* ThB₄C₂ (I4/mmm): DFT (r2SCAN) magnetic moment 0.00 μ_B/atom
* PbIF (P4/nmm): DFT (r2SCAN) magnetic moment 0.00 μ_B/atom
* HoIn3 (Pm-3m): DFT (r2SCAN) (remark: 4f moments left out) magnetic moment 0.00 μ_B/atom
* cubic SrTiO3 (Pm-3m): DFT (r2SCAN) magnetic moment 0.00 μ_B/atom
* BaMnAsH (P4/nmm): DFT (r2SCAN) magnetic moment 0.00 μ_B/atom
* FeBe₂Al₂ (I4/mmm): DFT-PBE magnetic moment 0.00 μ_B/atom
* NbIrAl (P-62c): DFT (r2SCAN) magnetic moment 0.00 μ_B/atom
* Ta₃B₄ (Immm): DFT-PBE magnetic moment 0.00 μ_B/atom
* YFe₂Br (P-3m1): r2SCAN+rVV10 (remark: the magnetic order is undecided) magnetic moment 1.08 μ_B/atom
* LaRhGa (Pnma): DFT-PBE magnetic moment 0.00 μ_B/atom
* Yb2O3 (R-3c): r2SCAN+rVV10 magnetic moment 0.40 μ_B/atom
* InZrF₆ (Fm-3m): DFT (r2SCAN) magnetic moment 0.00 μ_B/atom
* Sr₄Lu₆O₁₃ (C2/m): r2SCANh magnetic moment 0.00 μ_B/atom
* K3CuAg2P2 (C2/m): hybrid DFT (HSE06) magnetic moment 0.00 μ_B/atom
* CsFeF₄ (P4/mmm): r2SCAN+U magnetic moment 0.00 μ_B/atom
* MgNi₂H₄ (I4/mmm): DFT (r2SCAN) magnetic moment 0.00 μ_B/atom
* NaLiLu₂O₄ (R3m): hybrid DFT (HSE06) magnetic moment 0.00 μ_B/atom
* KCaO₆(O₂) (I-4c2): DFT (r2SCAN) magnetic moment 0.10 μ_B/atom
* MgNiBi₂ (Cmcm): DFT (r2SCAN) magnetic moment 0.00 μ_B/atom
* LiMn3S4 (I-42m): DFT (r2SCAN) magnetic moment 0.00 μ_B/atom
* Sr3SiO (Pnma): DFT-PBE magnetic moment 0.00 μ_B/atom
* Na₂TiN₂ (I-42d): HSEsol magnetic moment 0.00 μ_B/atom
* Cs2MnFe(CN)6 (Fm-3m): r2SCAN+rVV10 magnetic moment 0.31 μ_B/atom
* Na₃Tl₄Pb (I-42d): DFT (r2SCAN) magnetic moment 0.00 μ_B/atom
* La₅Ni₂Al₃ (Cmcm): DFT (r2SCAN) magnetic moment 0.00 μ_B/atom
* Au2TlP2 (Cmcm): DFT (r2SCAN) magnetic moment 0.00 μ_B/atom
* LiCuGe (I4mm): DFT (r2SCAN) magnetic moment 0.00 μ_B/atom
* LiTl₉Mn₃F₂₄ (R3m): r2SCAN+U magnetic moment 0.00 μ_B/atom
* As₂F₈ (P1): r2SCAN+D4 magnetic moment 0.00 μ_B/atom
* VCo₅Pt₂ (Pmmm): DFT (r2SCAN) magnetic moment 1.19 μ_B/atom
* GdRe4GeSi (Amm2): DFT (r2SCAN) magnetic moment 0.00 μ_B/atom
* Pb₂Fe₂O₅ (I-4m2): r2SCAN+U magnetic moment 0.00 μ_B/atom